| Formula | System | Method | Remark | Result |
|---|---|---|---|---|
| Zr(CH3CH(CH2)CH3)Cp2Cl adsorbed on Al-terminated D023-ZrAl3(110) | - | RPBE//rev-vdW-DF2 | the same calculation in rev-vdW-DF2 missed its lab check | formation energy (against Zr(s), CH4(g), HCl(g) and H2(g)) 13.18 eV |
| NH2 adsorbed on Rh(211) precovered with 1.7 (EtCp) per nm² | 1.78 nm² cell | RPBE//rev-vdW-DF2 | the same calculation in rev-vdW-DF2 missed its lab check on clean surfaces | formation energy (against NH3(g) and H2(g)) -0.42 eV |
| sulfur on the oxygen site near the a-Al$_2$O$_3$/1L-MoS$_2$ interface | 6.6 Å into the amorphous Al2O3 from interface 1, at a site bonded to 3 Al, Fermi level at the VBM of monolayer MoS2, against orthorhombic S8 and O2 molecules | HISS | one site in one model; not checked against measurements | formation energy (charge +1) 4.15 eV; formation energy (charge 0) 4.15 eV |
| Al(dmap) adsorbed on Al/Cu-terminated θ-CuAl2(101) | dmap: 1-dimethylamino-2-propoxide | rev-vdW-DF2 | this method missed its lab check | formation energy (against Al(s), CH4(g), H2O(g), NH3(g) and H2(g)) 2.03 eV |
| near-interface O interstitial at Al$_2$SiO$_5$ on GaN(0001) | 4.6 Å into the amorphous Al2SiO5 from interface 2, the N face, (000-1), of GaN against Al2SiO5, bonded to 2 Al + 1 O at charge 0, bonded to 2 Al at charge -2, Fermi level at the VBM of GaN, against O2 molecules | r²SCAN | one site in one model; not checked against measurements | formation energy (charge 0) 0.89 eV |
| CH2C(CH2)NCHCHN adsorbed on Al-terminated NiAl(100) | - | optB88-vdW//rev-vdW-DF2 | the same calculation in rev-vdW-DF2 missed its lab check | formation energy (against CH4(g), NH3(g) and H2(g)) 2.93 eV |
| CH$_3$CNCH adsorbate on the Co/Si-terminated CoSi$_2$(110) facet | - | RPBE//rev-vdW-DF2 | the same calculation in rev-vdW-DF2 missed its lab check | formation energy (against CH4(g), NH3(g) and H2(g)) 4.48 eV |
| substitutional Cl at the O site in a-InGaZnO with In:Ga:Zn = 1:1:2 | average over sites, Fermi energy at the conduction band bottom, with respect to ½Cl$_2$ and ½O$_2$ | HSE06 | a learned potential made the glass; not checked against measurements | formation energy (charge +1) 1.47 eV |
| substitutional F at the O site in a-InGaZnO with In:Ga:Zn = 2:2:1 | at an O site with original In–O bond lengths of 2.05, 2.13 and 2.16 Å, E$_F$ at the CBM, referenced to ½F$_2$ and ½O$_2$ | HSE06 | a learned potential made the glass; not checked against measurements; one site in one model; includes a lasting rearrangement of the glass | formation energy (charge -1) -0.35 eV |
| adsorbed CHCHCO on Ir(100) | - | RPBE//rev-vdW-DF2 | the same calculation in rev-vdW-DF2 missed its lab check | formation energy (against CH4(g), H2O(g) and H2(g)) 4.05 eV |
| As replacing Al near the interface between an Al$_2$O$_3$ overlayer and cation-terminated In$_{0.5}$Ga$_{0.5}$As(001) | 2.1 Å into the amorphous Al2O3 from interface 1, the upper cation-terminated (001) face of In0.5Ga0.5As against Al2O3, at a site bonded to 6 O, Fermi level at the VBM of In0.5Ga0.5As, against grey As and fcc Al | HISS | one site in one model; a hybrid's energy for a metal is a doubtful reference; not checked against measurements | formation energy (charge +2) 5.96 eV; formation energy (charge +1) 6.93 eV |
| H at an interstitial site near the interface between (001)-oriented bixbyite In$_2$O$_3$ and an amorphous Al$_2$O$_3$ overlayer | 2.3 Å into the bixbyite In2O3 from interface 1, bonded to 1 O at charge +1, bonded to 2 In at charge -1, Fermi level at the VBM of bixbyite In2O3, against H2 molecules | r²SCAN | one site in one model; not checked against measurements | formation energy (charge +1) -1.91 eV; formation energy (charge 0) 2.47 eV |
| OH adsorbate on RhSi(011) in the MnP structure type (axis setting b < a < c), Si-terminated and precovered with 12.6 Si atoms per nm² | in-plane cell area 1.58 nm² | rev-vdW-DF2 | this method missed its lab check on clean surfaces; the surface itself rearranges; the layer rearranges into a higher form than its reference, and a lower one may exist; the search may have missed a lower arrangement of the layer | formation energy (against H2O(g) and H2(g)) -1.16 eV; change in adsorption energy from the clean surface (positive if weaker) 0.06 eV |
| an O vacancy near the interface of Al2O3 on As-terminated GaAs(001) | 2.5 Å into the amorphous Al2O3 from interface 1, the upper As-terminated (001) face of GaAs against Al2O3, at a site bonded to 3 Al, Fermi level at the VBM of GaAs, against O2 molecules | HSE06 | one site in one model; a lower structure may be missing; not checked against measurements | formation energy (charge +2) 7.41 eV |
| SiH$_3$SiH$_2$ on the Si-terminated (110) surface of Mo$_3$Si precovered with 5.9 O/nm² | in-plane cell area 1.35 nm² | rev-vdW-DF2 | this method missed its lab check on clean surfaces; the layer rearranges into a higher form than its reference, and a lower one may exist; an adsorbate has partly split | formation energy (against SiH4(g) and H2(g)) -1.65 eV; change in adsorption energy from the clean surface (positive if weaker) 0.29 eV |
| interstitial H near the pseudomorphic In$_{0.5}$Ga$_{0.5}$P/GaAs(001) interface | 5.3 Å into the In0.5Ga0.5P from interface 1, bonded to 1 P at charge +1, bonded to 1 Ga at charge -1, Fermi level at the VBM of GaAs, against H2 molecules | r²SCAN | one site in one model; its depth differs with its charge; not checked against measurements | formation energy (charge +1) 0.83 eV; formation energy (charge -1) 2.07 eV |